Computed values

CsRbSb2O6 (Fm-3m) was studied in BLYP, where its energy relative to the composition-weighted average of CsSbO3 and RbSbO3 in their Pm-3m forms equals 7.175 meV/atom.